DFT-r2SCAN run on GaGeO3 (P-31m, trigonal) finished: heat of formation = -1.80 eV/atom
DFT-HSE06 run on CuMgInTe3 (copper magnesium indium telluride) (I-42d, tetragonal) finished: calculated band gap Eg = 1.46 eV
DFT-r2SCAN run on Sr3GeO5 (I4cm, tetragonal) finished: K0 = 82 GPa
DFT-r2SCAN run on ScTi5N4 (scandium titanium nitride) (C2/m, monoclinic), (11-2) facet finished: work function Φ = 3.25 eV
DFT-HSE06 run on CsDyZnTe3 (cesium dysprosium zinc telluride) (Cmcm, orthorhombic) (remark: 4f levels left out) finished: calculated minimum direct energy gap = 2.09 eV; vs measured: band gap 2.12 eV (orthorhombic, approximate)
G0W0@r²SCAN run on Sc3C (scandium carbide) (R-3m, rhombohedral) finished: τe at 2 eV (G₀W₀) = 2.5 fs, electron IMFP at 2 eV (G0W0) = 0.5 nm, electron IMFP at 5 eV (G0W0) = 0.2 nm, G0W0 hole lifetime at 2 eV = 3.2 fs, hot-hole inelastic mean free path λh at 2 eV from one-shot GW = 0.6 nm
Boltzmann equation in PET-OMat, on a structure that the potential relaxed and DFT didn't run on SrCu3Sn4O12 (strontium copper tin oxide) (Im-3, cubic), temperature: 300 finished: average phonon linewidth-to-frequency ratio at 300 K from the Boltzmann transport equation with a machine-learned interatomic potential = 1.38 %, 4ph share of the total scattering rate of heat-carrying phonons at 300 K (phonon BTE with an ML potential) = 6.8 %
r²SCAN+rVV10 run on LiMgAs (F-43m) finished: ρ = 3.03 g/cm3, decomposition energy ΔEd (compound minus competing phases) = -90 meV per atom, cohesive energy per atom = 3.05 eV/atom
DFT-r2SCAN run on Pb3Sn (P-4m2), (112) surface finished: work function Φ = 3.82 eV
DFT-HSE06 run on Cu2SnSe2S (Cmc21, orthorhombic) finished: calculated band gap Eg = 0.43 eV
DFT-HSE06 run on UWO5 (uranium tungsten oxide) (P2221, orthorhombic) finished: calculated minimum direct energy gap = 0.48 eV
r²SCAN+U+rVV10 run on Co3Sb4O6F6 (R3, rhombohedral) finished: ρ = 5.41 g/cm3, decomposition energy ΔEd (compound minus competing phases) = -8 meV per atom
DFT-r2SCAN run on YZr4N6 (yttrium zirconium nitride) (Cmcm, orthorhombic) finished: mean atomic volume = 12.8 A^3/atom
DFT-r2SCAN run on Mn2BeB2 (manganese beryllium boride) (Cmmm, orthorhombic), (010) facet finished: surface formation energy = 2.32 J/m2
DFT-r2SCAN run on orthorhombic PdSn finished: heat of formation = -0.51 eV/atom
DFT-r2SCAN run on mullite-type Al5O6(BO3) finished: a-axis lattice thermal conductivity at 300 K (r2SCAN, phonon BTE) = 11.60 W/m-K, lattice thermal conductivity along the b axis at 300 K (BTE, r2SCAN) = 6.85 W/m-K, phonon thermal conductivity along the c axis at 300 K from r2SCAN Boltzmann transport calculations = 9.26 W/m-K, κ-weighted median phonon MFP (r2SCAN, BTE, 300 K) = 72.5 nm, isotope-pure κph at T = 300 K, averaged over directions (BTE, r2SCAN) = 9.26 W/m-K, r2SCAN BTE 4ph share of heat-carrying phonon scattering at T = 300 K = 11.0 %; vs measured: thermal conductivity 4.96 W/(m K) (ceramic, 298 K, 99% dense)
DFT-PBEsol run on FeIr5 (Cmmm) finished: highest spin polarisation of the phonon-limited conductivity along any direction = 0.00 %, magnitude of the mean phonon-limited current spin polarization = 0.00 %, smallest principal value of the phonon-limited resistivity tensor at 300 K = 17.19 micro-ohm cm
r²SCAN, with HSE06's ε∞ run on AgV2O6 (P-1) finished: highest zone-centre vibrational frequency including the LO shift = 932 cm⁻¹, highest principal index of refraction = 2.94
isotropic Eliashberg theory in r²SCAN run on Ba-Zn-Ga compound Ba3ZnGa (Amm2, orthorhombic), spin-orbit: if heavy finished: superconducting critical temperature Tc from the isotropic Eliashberg equations = 0.2 K
DFT-r2SCAN run on Zn4Te3S (P-43m), (100) surface finished: surface formation energy = 0.45 J/m2
DFT-HSE06 run on Ca3UO6 (calcium uranium oxide) (R-3, rhombohedral) finished: calculated band gap Eg = 4.17 eV
DFT-r2SCAN run on Hf2CuSi2 (hafnium copper silicide) (P4/mbm, tetragonal), (110) facet finished: work function Φ = 3.91 eV
a fit to the RPA's screening (on r²SCAN's bands) run on YAM (Y4Al2O9) finished: inverse screening length μ = 1.37 Å⁻¹
linear response in r²SCAN run on Y-Pd compound Y3Pd4 (R-3, rhombohedral) finished: e-ph coupling parameter λ from the r²SCAN meta-GGA = 0.23
DFT-r2SCAN run on Ti3AlO (titanium aluminum oxide) (Pm-3m, cubic) finished: heat of formation = -1.30 eV/atom
r²SCANh run on LaZrSbO6 (P312) finished: calculated minimum direct energy gap = 4.93 eV, calculated band gap with SOC = 4.93 eV, ρ = 5.72 g/cm3, decomposition energy ΔEd (compound minus competing phases) = 50 meV per atom
DFT-r2SCAN run on LaAu3Si2 (lanthanum gold silicide) (C2/m, monoclinic), (11-2) facet finished: work function Φ = 4.08 eV
r²SCAN+rVV10 run on BeCdSn2Sb4 (I-42m), (112) surface finished: surface formation energy = 0.69 J/m2
r²SCAN+U run on LiNiAsO4 (Imma, orthorhombic) finished: maximum magnetic moment on an individual atom = 1.70 μB, magnetization = 0.00 T, energy of the lowest non-ferromagnetic order relative to the ferromagnetic state = -11 meV per magnetic atom
r²SCAN+rVV10 run on V2Si2O7 (P-1, triclinic) finished: maximum magnetic moment on an individual atom = 1.52 μB, magnetization = 0.00 T, energy of the lowest non-ferromagnetic order relative to the ferromagnetic state = -5 meV per magnetic atom
r²SCAN, for the best-conducting or the mean polarisation run on Sc2N (scandium nitride) (I41/amd, tetragonal) (remark: above a zero of ε1 at 0.45 eV that is too damped to count) finished: energy of the lowest-lying plasmon mode for the most conducting or the mean polarization = 12.39 eV
DFT-r2SCAN run on Ti5Rh6Cu (Immm) finished: shear modulus = 65 GPa, E-modulus = 176 GPa